We ran GGA-PBEsol on orthorhombic Ta-Ti-Tl compound TaTi4Tl3 (space group No. 65) and found that its V/N is 18.3 A^3/atom.

We ran HSE on N-site B (B_N) in hexagonal Sr3MnN3 (strontium manganese nitride) (space group No. 176) (1 in 12) and found that its net spin magnetisation per cell is 6 μB and its maximum atom-resolved spin moment is 1.880 μB.

When the (101) surface of AuAg2S2 (space group I4/mmm) (3.6 Å film) is calculated with SCAN+rVV10, the workfunction is 5.96 eV.

When trigonal Rh-Co-Ni compound RhCo2Ni (space group No. 156) is calculated with SevenNet-0 (machine-learned potential), the E_f is 0.08 eV/atom.

When a neutral vacancy on the Pd sublattice (V_Pd) in monoclinic Ca-Mg-Pd compound CaMg11Pd (space group No. 12) (52-atom cell) is calculated with optB86b-vdW, the electronic density of states near the Fermi level (within about 0.4 eV) is 0.493 states/eV per atom.

We ran BEEF-vdW on a hexagonal Hf-Au-Cu-Zn compound Hf3AuCu2Zn3(10-10) slab (space group No. 189) (6.0 Å film) (remark: doubtful: it includes the strain energy of another functional's geometry) and found that its specific surface energy is 2.08 J/m^2.

When monoclinic La-Ag-Ga compound La2AgGa10 (space group No. 12) is calculated with r²SCAN, the E_f is -0.45 eV/atom.

When cubic Li-Nb-Os-Sn compound LiNbOsSn (space group No. 216) is calculated with GGA-PBEsol, the V/N is 15.6 A^3/atom.

When N-site O (O_N) (site 3 of 3) in orthorhombic PbN3Br (space group No. 62) (1 in 24) is calculated with r²SCAN, the substitution energy is 0.50 eV.

We ran GGA-PBEsol on MgZnCdHgTe4 (space group I-4) and found that its bulk modulus is 42 GPa.

When monoclinic Sc3SbSe2 (space group No. 15) is calculated with GGA-PBEsol, the electronic density of states near the Fermi level (within about 0.4 eV) is 0.514 states/eV per atom, the Hill shear modulus is 45.06 GPa, the VRH Young's modulus is 114.3 GPa, the Hill-averaged Poisson ratio is 0.268, the longitudinal acoustic velocity (polycrystalline average) is 5.127 km s⁻¹ and the transverse sound velocity vt of the polycrystalline aggregate is 2.886 km s⁻¹.

We ran GGA-PBEsol on a neutral Ba vacancy in BaZnCr2O8 (space group R-3) (48-atom cell) and found that its net spin magnetisation per cell is 2 μB and its maximum atom-resolved spin moment is 0.109 μB.

When a cubic Sc-Zr-Rh compound ScZrRh2(110) slab (space group No. 225) (11.4 Å film) is calculated with rev-vdW-DF2, the workfunction is 4.20 eV.

When Sc-site Ti (Ti_Sc) in rhombohedral Mg2ScTaO6 (magnesium scandium tantalum oxide) (space group No. 146) (1 in 4) is calculated with AM05 (remark: doubtful), the calculated largest gap near EF is 3.721 eV and the calculated HOMO-LUMO gap is 0.000 eV.

When the (100) surface of Cd2Zn3S4Se (space group I-4m2) (7.9 Å film) is calculated with N12 (remark: doubtful: it includes the strain energy of another functional's geometry), the specific surface energy is 0.34 J/m^2.

We ran EAM (force field) on trigonal Co-Ni compound CoNi2 (space group No. 164) and found that its lowest optical phonon frequency at Γ (imaginary shown as negative) is 118.8 cm-1.

We ran r2SCAN+SOC on Ta2Ru3IrAl2 (space group P4mm) (remark: doubtful: it includes the strain energy of another functional's geometry) and found that its E_f is -0.73 eV/atom.

We ran GGA-PBEsol on LiTiAlGa (space group Pmm2) and found that its V/N is 14.9 A^3/atom.

When a neutral interstitial H atom (H_i) in tetragonal Nb-Cr-Pt compound NbCrPt6 (space group No. 123) (32-atom cell, from the pure elements) is calculated with r²SCAN, the E_f is 0.50 eV.

We ran PET-OMAD-S (machine-learned potential) on the (010) surface of BaGaSnSb3 (space group P21/m) (4.5 Å film) and found that its specific surface energy is 0.29 J/m^2.

We ran GGA-PBEsol on Au7Ag6 (space group R-3m) and found that its V/N is 18.0 A^3/atom.

We ran vdW-DF-cx on a neutral Al-on-W antisite defect (Al_W) in tetragonal W-Al compound W2Al5 (space group No. 127) (42-atom cell, W-rich) (remark: doubtful: it includes the strain energy of another functional's geometry) and found that its E_f is 0.10 eV.

We ran PET-OMat-S (machine-learned potential) on Ni substituting for Zn (site 4 of 4) in Ir3Zn7 (space group P-1) (1 in 21) and found that its substitution energy is -0.08 eV.

When a tetragonal ordered Zr0.5Ti0.5Pd(110) slab (space group No. 123) (10.8 Å film) is calculated with HSEsol, the electronic density of states near the Fermi level (within about 0.2 eV) is 0.728 states/eV per atom.

When Hf-site Ta (Ta_Hf) in tetragonal ordered Hf0.5Zr0.5O2 (space group No. 115) (under +1.2% of biaxial strain in the (001) plane, 25% Ta) is calculated with WC (remark: doubtful: the moment doesn't fit the electron count, so bands are partly filled on this k-mesh), the calculated largest gap near EF is 3.629 eV and the calculated HOMO-LUMO gap is 0.000 eV.

When a neutral vacancy on the Fe sublattice (V_Fe) in tetragonal Fe-Ir-Al compound FeIr4Al3 (space group No. 123) (32-atom cell) is calculated with r²SCAN, the electronic density of states near the Fermi level (within about 0.4 eV) is 0.175 states/eV per atom, the spin polarization P close to the Fermi level is 12.47 %, the net spin magnetisation per cell is 12.99 μB and the maximum atom-resolved spin moment is 3.470 μB.

We ran GGA-PBEsol on a film, in (10-10) orientation, of Ti-Cu compound TiCu2 (about 7 Å thick, with Ir for the outermost Cu) and found that its average nearest-neighbor distance is 2.460 angstrom, its thickness excluding van der Waals radii is 6.101 angstrom and its substituent–host NN distance in the slab is 2.507 angstrom.

When a (100)-oriented surface of tetragonal HfNi7As2 (hafnium nickel arsenide) (space group No. 139) (3.7 Å film) is calculated with r2SCAN+SOC (remark: doubtful: it includes the strain energy of another functional's geometry), the specific surface energy is 1.78 J/m^2.

When an orthorhombic LiSb3O4Cl2(110) slab (space group No. 38) (7.5 Å film) is calculated with r²SCAN, the specific surface energy is 0.31 J/m^2.

We ran r²SCAN on a tetragonal Co-Ga compound Co8Ga(001) slab (space group No. 139) (3.5 Å film) and found that its workfunction is 4.47 eV.

When a neutral vacancy on the Ca sublattice (V_Ca) in cubic Ca-Y-Au-Ag compound CaYAuAg (space group No. 216) (32-atom cell) is calculated with r²SCAN, the mean outward relaxation of the nearest neighbours around the defect is 0.061 angstrom and the maximum host-atom displacement is 0.120 angstrom.

We ran GGA-PBEsol on monoclinic Nb-W-Mo compound NbW3Mo6 (space group No. 11) (remark: without LO-TO splitting) and found that its highest Γ-point phonon frequency is 272 cm-1.